Computed values

Calculations on the band of the rock of CH3 bonded to N (mixed with the rock of CH3 bonded to C; the higher in wavenumber of 2 such; 2 modes per cell) at the reacting site before the step N-Hf(NH2)(NEtMe)2* + NH3 → N-Hf(NH2)2(NEtMe)* + HNEtMe (earlier: Hf(NEtMe)4 binds at N-H and loses NEtMe as HNEtMe, then NH3 replaces the grafted group's NEtMe with NH2, releasing HNEtMe) on β-Si$_{3}$N$_{4}$(0001) covered with NH$_{2}$ (6.0 nm⁻²) and NH (6.0 nm⁻²) (1.5 nm² cell) with r²SCAN+rVV10 (remark: such values missed their lab check in r2SCAN+rVV10) yield a harmonic wavenumber of the band's lowest mode of 1229 cm-1 and a harmonic wavenumber of the band's highest mode of 1237 cm-1.

Calculations on the band of the Ge-S stretch of SH bonded to Ge (3 modes per cell) at the reacting site before the step S-H* + Hf(NMe2)4 → S-Hf(NMe2)3* + HNMe2 on SH/H-terminated Ge(100)-(2×1) (one of each per dimer, all SH on the same side of the dimer row) (1.3 nm² cell) with r²SCAN+rVV10 yield a harmonic wavenumber of the band's lowest mode of 369 cm-1 and a harmonic wavenumber of the band's highest mode of 377 cm-1.

With r²SCAN+rVV10, we obtain for the band of the antisymmetric deformation of CH3 bonded to O (2 modes per cell) at the reacting site after the step O-H* + SiMe3(OMe) → O-SiMe2(OMe)* + CH4 on α-cristobalite SiO2(101) with 4.9 single silanols per nm² (1.6 nm² cell) (remark: such values missed their lab check in r2SCAN+rVV10; the product may have lower forms) a harmonic wavenumber of the band's lowest mode of 1488 cm-1 and a harmonic wavenumber of the band's highest mode of 1492 cm-1.

With r²SCAN+rVV10, we obtain for the band of the Si-H stretch of SiH2 bonded to two O (2 modes per cell) at the reacting site after the step O-SiH2(NHtBu)* + H2O → O-SiH2(OH)* + tBuNH2 (earlier: SiH2(NHtBu)2 binds at O-H and loses NHtBu as tBuNH2) on amorphous InGaZnO4 with 6.9 OH per nm² (1.2 nm² cell) (remark: such values missed their lab check in r2SCAN+rVV10; one small patch, and a learned potential made the glass; the product may have lower forms) a harmonic wavenumber of the band's lowest mode of 2213 cm-1, a harmonic wavenumber of the band's highest mode of 2240 cm-1, a harmonic wavenumber (as seen by a field normal to the surface) of 2216 cm-1 and a harmonic wavenumber (as seen by a field parallel to the surface) of 2223 cm-1.

Calculations on the band of the umbrella of CH3 bonded to Pt (2 modes per cell) at the reacting site after the step Pt(MeCp)Me3 → Pt(MeCp)Me2* + Me* on Ru(0001) surface with a (2×2) overlayer of O in hcp hollows at 0.25 ML coverage (1.0 nm² cell) with r²SCAN+rVV10 (remark: such values missed their lab check in r2SCAN+rVV10; the product may have lower forms) yield a harmonic wavenumber of the band's lowest mode of 1215 cm-1 and a harmonic wavenumber of the band's highest mode of 1243 cm-1.

Calculations on the band of the Mo-Cl stretch of Cl bonded to Mo (mixed with the wag of NH2 bonded to Si; motion of the slab's own bonds; 2 modes per cell) at the reacting site after the step N-H* + MoO2Cl2 → N-MoO2Cl* + HCl on Si(100)-(2×1), with one NH2 and one H on each dimer, and every NH2 on the same side of the row (1.2 nm² cell) with r²SCAN+rVV10 (remark: the product may have lower forms) yield a harmonic wavenumber of the band's lowest mode of 417 cm-1, a harmonic wavenumber of the band's highest mode of 434 cm-1, a harmonic wavenumber (as seen by a field normal to the surface) of 430 cm-1 and a harmonic wavenumber (as seen by a field parallel to the surface) of 424 cm-1.

Calculations on the band of the bend of OH bonded to two Hf (the higher in wavenumber of 2 such; 2 modes per cell) at the reacting site before the step O-H* + SiCl4 → O-SiCl3* + HCl on hydroxylated monoclinic HfO2(-111), with 2.3 terminal OH and 2.3 bridging OH per nm² (1.3 nm² cell) with r²SCAN+rVV10 (remark: such values missed their lab check in r2SCAN+rVV10) yield a harmonic wavenumber of the band's lowest mode of 1081 cm-1 and a harmonic wavenumber of the band's highest mode of 1089 cm-1.

Calculations on the band of the antisymmetric N-C stretch of CH3 bonded to N (mixed with the rock of CH3 bonded to N; the higher in wavenumber of 2 such; 4 modes per cell) at the reacting site after the step Hf(NMe2)4 → Hf(NMe2)3* + NMe2* on pristine Al(111) slab (1.1 nm² cell) with r²SCAN+rVV10 (remark: such values missed their lab check in r2SCAN+rVV10; the product may have lower forms) yield a harmonic wavenumber of the band's lowest mode of 1113 cm-1 and a harmonic wavenumber of the band's highest mode of 1176 cm-1.

With r²SCAN+rVV10, we obtain for the band of the antisymmetric Rh-C stretch of C bonded to O and three Rh (mixed with the skeletal bend at C bonded to O and three Rh; skeletal bend at Rh bonded to C and 9 Rh; 2 modes per cell) at the reacting site after the step CoCp(CO)2 → Co(C5H5)(CO)* + CO* on bare Rh(111) (1.0 nm² cell) (remark: such values missed their lab check in r2SCAN+rVV10; the product may have lower forms) a harmonic wavenumber of the band's lowest mode of 309 cm-1 and a harmonic wavenumber of the band's highest mode of 325 cm-1.